DFT results

the aqueous cleavage of the Si-O bond of Si(OH)-O at a corner of the cage Si4O6, whose other corners bear H (a cluster model of SiO2) by HF2⁻, 3 further explicit waters, etchant at 1 mol/L, associative path; LC-ωPBE-D3(BJ)/SMD//B3LYP-D4 (remark: this method missed its lab check); Gibbs energy barrier at 25 °C (largest rise from the reactants or any minimum reached first) 38.9 kJ/mol; log10 of the Eyring rate per bond in s⁻¹ (25 °C, 1 mol/L of etchant) 6.0
aqueous cleavage of the Si-C bond of Si(OH)3-CH2Cl (a cluster model of a low-k film, as made or after a plasma) by HF2⁻, with 3 extra explicit water molecules and 1 M etchant, via an associative route; r2SCAN-D4/SMD//B3LYP-D4 (remark: this method missed its lab check); Gibbs energy barrier at 25 °C (largest rise from the reactants or any minimum reached first) 114.9 kJ/mol; log10 of the Eyring rate per bond in s⁻¹ (25 °C, 1 mol/L of etchant) -7.3
aqueous oxidation of the Si-H bond of Si(OSiH3)2(SiH3)-H (a cluster model of silicon's native oxide) by peracetic acid, 3 extra explicit H2O, [etchant] = 1 M, multistep oxidation pathway; LC-ωPBE-D3(BJ)/SMD//B3LYP-D4 (remark: this method missed its lab check); Gibbs energy barrier at 25 °C (largest rise from the reactants or any minimum reached first) 114.5 kJ/mol; log10 of the Eyring rate per bond in s⁻¹ (25 °C, 1 mol/L of etchant) -7.3
hydrolytic cleavage of the indium–oxygen bond of the In2O3 model compound In(OH)F(H2O)-OIn(OH)2(H2O) by H2O in an aqueous medium, microsolvated by 3 additional waters, hydrolysis in pure water; LC-ωPBE-D3(BJ)/SMD//B3LYP-D4 (remark: this method missed its lab check; the metal has fewer neighbors than in many solids, so may react far more easily than its film; the metal may hold too few waters; ωB97M-V's barriers on metals are below measured ones; forms with a further bridge, which can be much lower, were left out); Gibbs energy barrier at 25 °C (largest rise from the reactants or any minimum reached first) 46.7 kJ/mol; log10 of the Eyring rate per bond in s⁻¹ (25 °C, in pure water) 4.6
aqueous hydrolysis of the silicon–nitrogen bond by H2O in silicon nitride modeled as the Si(NH2)2F-NHSiH3 cluster, microsolvated by 2 additional waters, in pure water, associative channel; r2SCAN-D4/SMD//B3LYP-D4 (remark: this method missed its lab check; ωB97M-V's Si-N barriers are far below those from measured etch rates); Gibbs energy barrier at 25 °C (largest rise from the reactants or any minimum reached first) 55.0 kJ/mol; log10 of the Eyring rate per bond in s⁻¹ (25 °C, in pure water) 3.2
neutral hydrolysis of the Ge-F bond of [GeF4-F]⁻ in water, microsolvated by 3 additional waters, in pure water, associative channel; LC-ωPBE-D3(BJ)/SMD//B3LYP-D4 (remark: this method missed its lab check); Gibbs energy barrier at 25 °C (largest rise from the reactants or any minimum reached first) 59.4 kJ/mol; log10 of the Eyring rate per bond in s⁻¹ (25 °C, in pure water) 2.4
aqueous cleavage of the B-O bond of B(OH)2-OPO(OH)2 (a cluster model of borophosphosilicate glass) by OH⁻, with 3 extra explicit water molecules and 1 M etchant, via an associative route; ωB97M-V/SMD//B3LYP-D4 (remark: this method missed its lab check); Gibbs energy barrier at 25 °C (largest rise from the reactants or any minimum reached first) 23.8 kJ/mol; log10 of the Eyring rate per bond in s⁻¹ (25 °C, 1 mol/L of etchant) 8.6
the aqueous cleavage of the Si-C bond of Si(OH)3-CH2SiH3 (a cluster model of SiC or SiCO) by F⁻, no further explicit waters, etchant at 1 mol/L, associative path; ωB97M-V/SMD//B3LYP-D4 (remark: this method missed its lab check; B3LYP-D4 and ωB97M-V disagree, so the saddle may be misplaced; with so few waters the separated reactants lie too high, so the etchant seems too reactive); Gibbs energy barrier at 25 °C (largest rise from the reactants or any minimum reached first) 85.4 kJ/mol; log10 of the Eyring rate per bond in s⁻¹ (25 °C, 1 mol/L of etchant) -2.2; log10 of the second-order Eyring rate constant per bond in L mol⁻¹ s⁻¹ (25 °C, dilute limit) 3.7
Ge–O bond rupture in GeH3-OH on reaction with HF in aqueous medium, with 3 extra explicit water molecules and 1 M etchant, via an associative route; DLPNO-CCSD(T)/CBS//B3LYP-D4 plus ωB97M-V/SMD solvation (remark: this method missed its lab check); Gibbs energy barrier at 25 °C (largest rise from the reactants or any minimum reached first) 83.9 kJ/mol; log10 of the Eyring rate per bond in s⁻¹ (25 °C, 1 mol/L of etchant) -1.9
aqueous Si-Ge oxidation by CH3CO3H (SiGe cluster model: SiH2(OH)-Ge(GeH3)3), 3 extra explicit H2O, [etchant] = 1 M, multistep oxidation pathway; PBE0-D3(BJ)/SMD//B3LYP-D4 (remark: this method missed its lab check; ωB97M-V's barriers for Ge and SiGe are far above those from measured etch rates); Gibbs energy barrier at 25 °C (largest rise from the reactants or any minimum reached first) 63.1 kJ/mol; log10 of the Eyring rate per bond in s⁻¹ (25 °C, 1 mol/L of etchant) 1.7
[Ga(OH)3-OSi(OH)3]⁻ + HF2⁻ reaction (Ga–O bond cleavage, aqueous, cluster model of Ga silicate), 1 M etchant, 3 extra explicit solvent waters, competing path to the lowest found, bond from metal to incoming group forms first; PBE0-D3(BJ)/SMD//B3LYP-D4 (remark: this method missed its lab check; continuum solvation is poor at so high a charge; the metal has fewer neighbors than in many solids, so may react far more easily than its film; the metal may hold too few waters; ωB97M-V's barriers on metals are below measured ones; forms with a further bridge, which can be much lower, were left out); Gibbs energy barrier at 25 °C (largest rise from the reactants or any minimum reached first) 40.4 kJ/mol
aqueous cleavage of the Si-O bond of Si(OH)-O at a corner of the cube Si8O12, whose other corners bear H (a cluster model of SiO2) by HF2⁻, with 3 extra explicit water molecules and 1 M etchant, via an associative route; ωB97M-V/SMD//B3LYP-D4 (remark: this method missed its lab check); Gibbs energy barrier at 25 °C (largest rise from the reactants or any minimum reached first) 51.3 kJ/mol; log10 of the Eyring rate per bond in s⁻¹ (25 °C, 1 mol/L of etchant) 3.8; log10 of the second-order Eyring rate constant per bond in L mol⁻¹ s⁻¹ (25 °C, dilute limit) 3.8
the aqueous cleavage of the In-N bond of InCl2(H2O)-NH2 (a cluster model of InN) by water, 3 further explicit waters, in pure water, hydrolysis; r2SCAN-D4/SMD//B3LYP-D4 (remark: this method missed its lab check; the metal has fewer neighbors than in many solids, so may react far more easily than its film; the metal may hold too few waters; ωB97M-V's barriers on metals are below measured ones); Gibbs energy barrier at 25 °C (largest rise from the reactants or any minimum reached first) 54.3 kJ/mol; log10 of the Eyring rate per bond in s⁻¹ (25 °C, in pure water) 3.3
Si-N bond breaking in silicon nitride (modeled by the cluster Si(NH2)2F-NHSiH3) by H2O with assistance from 1,2-ethanediamine in aqueous solution, with 3 extra explicit water molecules and 1 M etchant, via an associative route other than the lowest route identified; PBE0-D3(BJ)/SMD//B3LYP-D4 (remark: this method missed its lab check; ωB97M-V's Si-N barriers are far below those from measured etch rates); Gibbs energy barrier at 25 °C (largest rise from the reactants or any minimum reached first) 59.3 kJ/mol
breaking of the silicon-silicon bond in Si(OH)3-SiH3 (a molecular model of silicon) by the HF2⁻ ion in water, no further explicit waters, etchant at 1 mol/L, associative path; PBE0-D3(BJ)/SMD//B3LYP-D4 (remark: this method missed its lab check; B3LYP-D4 and ωB97M-V disagree, so the saddle may be misplaced; with so few waters the separated reactants lie too high, so the etchant seems too reactive); Gibbs energy barrier at 25 °C (largest rise from the reactants or any minimum reached first) 50.7 kJ/mol; log10 of the Eyring rate per bond in s⁻¹ (25 °C, 1 mol/L of etchant) 3.9
breaking of the Y-O bond in a cluster model of Y2O3, YF2(H2O)-OY(OH)2(H2O), by HF with H3O⁺ participation in the aqueous phase, pathway with the new ligand coordinating to the metal first, 3 additional explicit waters, preformed etchant complex at 1 mol/L; r2SCAN-D4/SMD//B3LYP-D4 (remark: this method missed its lab check; the metal has fewer neighbors than in many solids, so may react far more easily than its film; the metal may hold too few waters; ωB97M-V's barriers on metals are below measured ones; forms with a further bridge, which can be much lower, were left out); Gibbs energy barrier at 25 °C (largest rise from the reactants or any minimum reached first) 34.4 kJ/mol; log10 of the Eyring rate per bond in s⁻¹ (25 °C, 1 mol/L of preassociated etchant) 6.8
the aqueous cleavage of the Si-O bond of SiF3-OSi(CH3)3 (a cluster model of a silylated oxide or low-k film) by HF2⁻, 3 further explicit waters, etchant at 1 mol/L, associative path; r2SCAN-D4/SMD//B3LYP-D4 (remark: this method missed its lab check; rough, as its top isn't a saddle); Gibbs energy barrier at 25 °C (largest rise from the reactants or any minimum reached first) 27.8 kJ/mol; log10 of the Eyring rate per bond in s⁻¹ (25 °C, 1 mol/L of etchant) 7.9
aqueous-phase rupture of the Si–O linkage by H2O in gallium silicate modeled as the cluster Si(OH)3-OGa(OH)2(H2O), competing associative path, not the lowest found, 3 extra explicit waters, pure water; LC-ωPBE-D3(BJ)/SMD//B3LYP-D4 (remark: this method missed its lab check; the metal has fewer neighbors than in many solids, so may react far more easily than its film; the metal may hold too few waters; forms with a further bridge, which can be much lower, were left out); Gibbs energy barrier at 25 °C (largest rise from the reactants or any minimum reached first) 73.8 kJ/mol
aqueous cleavage of the Si-O bond of SiF3-OGe(OH)3 (a cluster model of SiGe's oxide) by water (helped by H3PO4), with 3 extra explicit water molecules and 1 M etchant, via an associative route; PBE0-D3(BJ)/SMD//B3LYP-D4 (remark: this method missed its lab check); Gibbs energy barrier at 25 °C (largest rise from the reactants or any minimum reached first) 44.2 kJ/mol; log10 of the Eyring rate per bond in s⁻¹ (25 °C, 1 mol/L of etchant) 5.0
the aqueous cleavage of the Si-Si bond of SiH(OH)-SiH2 in the ring SiH(OH)(SiH2)4 (a cluster model of amorphous silicon) by F⁻, 3 further explicit waters, etchant at 1 mol/L, associative path; LC-ωPBE-D3(BJ)/SMD//B3LYP-D4 (remark: this method missed its lab check); Gibbs energy barrier at 25 °C (largest rise from the reactants or any minimum reached first) 61.7 kJ/mol; log10 of the Eyring rate per bond in s⁻¹ (25 °C, 1 mol/L of etchant) 2.0
H3PO4-aided reaction of Si(NH2)3-NHSiF3 (SiN cluster model) with liquid water to break the Si-N bond, with 3 extra explicit water molecules and 1 M etchant, via an associative route other than the lowest route identified; ωB97M-V/SMD//B3LYP-D4 (remark: this method missed its lab check; ωB97M-V's Si-N barriers are far below those from measured etch rates); Gibbs energy barrier at 25 °C (largest rise from the reactants or any minimum reached first) 119.3 kJ/mol
scission by HF(aq) with H3PO4(aq) of the Si–N bond in the Si(NHSiH3)2(OH)-NHSiH3 cluster model of SiN_x, 3 further explicit waters, etchant at 1 mol/L, its parts already together, a second alternative to the lowest path found, associative path; LC-ωPBE-D3(BJ)/SMD//B3LYP-D4 (remark: this method missed its lab check; ωB97M-V's Si-N barriers are far below those from measured etch rates); Gibbs energy barrier at 25 °C (largest rise from the reactants or any minimum reached first) 49.6 kJ/mol
F⁻-mediated splitting of GeCl(OH)2-OGeH3 (GeO2 model cluster) at its Ge–O bond under aqueous conditions, with 3 extra explicit water molecules and 1 M etchant, via an associative route; ωB97M-V/SMD//B3LYP-D4 (remark: this method missed its lab check); Gibbs energy barrier at 25 °C (largest rise from the reactants or any minimum reached first) 62.5 kJ/mol; log10 of the Eyring rate per bond in s⁻¹ (25 °C, 1 mol/L of etchant) 1.8; log10 of the second-order Eyring rate constant per bond in L mol⁻¹ s⁻¹ (25 °C, dilute limit) 3.6
aqueous hydrolysis of the silicon–nitrogen bond by H2O in silicon nitride modeled as the Si(NH2)(OH)2-NHSiH3 cluster, microsolvated by 3 additional waters, in pure water, associative channel; PBE0-D3(BJ)/SMD//B3LYP-D4 (remark: this method missed its lab check; ωB97M-V's Si-N barriers are far below those from measured etch rates); Gibbs energy barrier at 25 °C (largest rise from the reactants or any minimum reached first) 44.7 kJ/mol; log10 of the Eyring rate per bond in s⁻¹ (25 °C, in pure water) 5.0